First-principles data

We ran r²SCAN+U on LiCoFeO4 (space group Imma, No. 74) and found that its electrons per atom (filled shells, Co 3d) is 7.2, its band centre from the valence band top (filled shells, Co 3d) is -2.05 eV, its electrons per atom (filled shells, Fe 3d) is 5.8, its band centre from the valence band top (filled shells, Fe 3d) is -4.04 eV, its electrons per atom (filled shells, O 2p) is 5.0 and its band centre from the valence band top (filled shells, O 2p) is -3.37 eV.
We ran DFT (r2SCAN) on Hf2Ru5GaB2 (space group P4/mbm, No. 127) and found that its electrons per atom (filled shells, Ga 4p) is 2.2, its band centre from the Fermi level (filled shells, Ga 4p) is -3.25 eV, its electrons per atom (filled shells, B 2p) is 2.4 and its band centre from the Fermi level (filled shells, B 2p) is -4.09 eV.